Computed values

adsorbate-free Ir(111), C atom (in C8H13Pt; bonded to H and 2 C, and to Ir of the surface; one of 2 alike) of the adsorbed product of the step Pt(MeCp)Me3 → Pt(MeCp)Me2* + Me*, θ = 0.98 nm⁻² by PBEsol ΔSCF on r2SCAN+rVV10 geometries (remark: its lab check passed, but had no case like this; the product may have lower forms) → core-level C 1s binding energy (from the Fermi level, calibrated to one measured line) 283.81 eV